First-principles data

r²SCAN predicts that Ca4Au2SbP in P2/m, monoclinic has a heat of formation of -1.0 eV per atom.
PBEsol gives Y3ScS4 in Pm-3m, cubic a heat of formation of -2.1 eV per atom.